First-principles data

r2SCAN predicts that IrBeAl in #107 has a density ρ of 10.59 g/cc, an energy above the convex hull of competing phases of 135 meV per atom, a cohesive energy of 5.54 eV per atom and a total density of states (TDOS) at E_F of 0.36 per eV per atom.

HSE06+D3 predicts that Ag3CuTeS in #11 has a density ρ of 7.96 g/cc and an energy above the convex hull of competing phases of 39 meV per atom.

r2SCAN gives TaVMn2 in #225 a density ρ of 10.98 g/cc, an energy above the convex hull of competing phases of 91 meV per atom, a cohesive energy of 4.86 eV per atom and a total density of states (TDOS) at E_F of 0.27 per eV per atom.

r²SCAN+rVV10 predicts that CrZn3P4 in P1 has a density ρ of 4.76 g/cc, an energy above the convex hull of competing phases of 77 meV per atom, a cohesive energy of 3.15 eV per atom and a total density of states (TDOS) at E_F of 0.10 per eV per atom.

r²SCAN+rVV10 predicts that Rh2Si2Se in #4 has a density ρ of 6.40 g/cc, an energy above the convex hull of competing phases of 55 meV per atom, a cohesive energy of 5.49 eV per atom and a total density of states (TDOS) at E_F of 0.27 per eV per atom.

r2SCAN predicts that Mg3HfO5 in #7 has a density ρ of 5.81 g/cc, an energy above the convex hull of competing phases of 37 meV per atom and a cohesive energy of 6.07 eV per atom.

r²SCAN+U gives CaBiFeO4 in P21/c a density ρ of 5.68 g/cc and an energy above the convex hull of competing phases of 29 meV per atom.

r²SCAN+U gives CoBr2 in P42/nmc a density ρ of 4.04 g/cc. Measurements on CoBr2 (hexagonal, P-3m1) find a density of 4.91 g/cm³ (298 K).

r²SCAN+rVV10 gives AuSn2SiAs3 in P1 a density ρ of 7.04 g/cc, an energy above the convex hull of competing phases of 50 meV per atom, a cohesive energy of 3.61 eV per atom and a total density of states (TDOS) at E_F of 0.26 per eV per atom.

r2SCAN predicts that SiO2 in #87 has a density ρ of 3.54 g/cc, an energy above the convex hull of competing phases of 211 meV per atom and a cohesive energy of 6.26 eV per atom. When SiO2 (amorphous) is measured, the density is 2.27 g/cm³ (300 K). When SiO2 (phase not stated) is measured, the cohesive energy is 6.43 eV per atom (heats of formation).

r²SCAN+rVV10 gives Ti2S3 in C2/m a density ρ of 3.69 g/cc, a cohesive energy of 5.48 eV per atom and a total density of states (TDOS) at E_F of 0.485 per eV per atom. Experimentally, Ti2S3 (cubic, Fd-3m) has a density of 3.584 g/cm³.

r2SCAN predicts that VO2 in P21/c has a density ρ of 4.18 g/cc, an energy above the convex hull of competing phases of 31 meV per atom and a cohesive energy of 6.06 eV per atom. Measurements on it find a density of 4.65 g/cm³ (monoclinic, X-ray density) and a cohesive energy of 5.96 eV per atom (heats of formation).

r²SCAN+U+rVV10 predicts that GaRhO2(SeO3) in #19 (without spin polarization) has a density ρ of 6.28 g/cc.

r2SCAN predicts that OsB in P-6m2 has a density ρ of 16.18 g/cc, an energy above the convex hull of competing phases of -16 meV per atom, a cohesive energy of 7.42 eV per atom and a total density of states (TDOS) at E_F of 0.24 per eV per atom.

r²SCAN+rVV10 gives Ga3S4 in #13 a density ρ of 3.59 g/cc, an energy above the convex hull of competing phases of 32 meV per atom and a cohesive energy of 3.83 eV per atom.

r2SCAN gives Ti4B2C3 in #164 (without spin polarization) a density ρ of 4.78 g/cc, a cohesive energy of 7.00 eV per atom and a total density of states (TDOS) at E_F of 0.135 per eV per atom.